Formula	System	Theory	Remark	net μ_spin per cell [μ_B]	Highest spin moment of any atom [μ_B]
aluminum arsenide	neutral point defect Al_i, 54-atom cell	PBEsol	doubtful	0.161	0.003